Formula; Symmetry; Case; Method; Highest thermodynamically stable charge state [e]; Minimum stable charge state [e]
zinc-blende GeSi; F-43m; Rh on Si's site; HSE06; 1; -1